Calculated properties

1. monoclinic ZrO₂ [P2₁/c, no. 14], Al_{Zr}–Y_{Zr}, charge -1, spin 1/2, about C1 symmetry, nucleus: Zr with 7 O at 2.08 to 2.22 Å, 3.2 Å from the atom with the most spin: hybrid DFT (HSE06) (remark: this charge is never the stable one; the isotropic part lacks core polarization) axial ⁹¹Zr hyperfine coupling b (A∥ = a + 2b) 0.22 MHz